Computed values

Formula; Space group; Theory; Remark; Phonon-limited electrical resistivity along a at 373 K [μΩ cm]; c-axis phonon-limited resistivity at 373 K [μΩ cm]; Average electrical resistivity over crystal directions at 373 K, phonon scattering only [μΩ cm]
MoB; I41/amd; PBEsol + Boltzmann transport; the same calculation in r2SCAN missed its lab check; 16.0; 21.3; 17.5